{"compound": "Al₂CS", "space_group": "R3m", "method": "PET-MAD-S 1.6+D3(BJ) (machine-learned potential)", "volume [Å^3/atom]": 15.1}